Calculated properties

compound  space group  functional  result  lab value
ThTe  Fm-3m, cubic  r2SCAN+rVV10  ρ 9.54 g/cm³; energy above the convex hull of competing phases 98 meV/atom; energy of cohesion 5.55 eV per atom; N(EF) 0.81 per eV per atom  ThTe (CsCl type, Pm-3m): density 10.61 g/cm³ (X-ray density)
Pt2Al  P-62m  PBE  ρ 14.98 g/cm³; energy above the convex hull of competing phases 126 meV/atom; energy of cohesion 5.56 eV per atom; N(EF) 0.45 per eV per atom  -
MnK3As2  Ibam, orthorhombic  r2SCAN  ρ 2.80 g/cm³; energy above the convex hull of competing phases 64 meV/atom; energy of cohesion 2.46 eV per atom; N(EF) 0.22 per eV per atom  -
VKI3  P6_3/mmc, hexagonal  PBE  ρ 4.10 g/cm³; energy above the convex hull of competing phases 38 meV/atom; energy of cohesion 2.89 eV per atom  -